RPBE//rev-vdW-DF2 gives Al(CH3)3Cl(a) → Al(CH3)2Cl(a) + CH3(a) on the copper (111) surface (remark: this method puts whole depositions too far uphill) a reaction energy E_rxn, non-interacting separate adsorbates of -0.09 eV.
PBEsol ΔSCF on r²SCAN+rVV10 geometries predicts that a C atom (in C6H17HfN2; bonded to 2 H, N and C; one of 2 alike) of the adsorbed product of the step O-Hf(NEtMe)3* → O-HfH(NEtMe)2* + MeN=CHMe (earlier: Hf(NEtMe)4 binds at O-H and loses NEtMe as HNEtMe) on hydroxylated monoclinic HfO2(-111) surface (2.3 terminal OH/nm², 2.3 bridging OH/nm²) (adsorption density 0.76 nm⁻²) (remark: not checked against measurements; the product may have lower forms) has a shift in C 1s core binding energy relative to carbon attached to 2 H, N and another C in Hf(NMeEt)4 gas of -0.18 eV.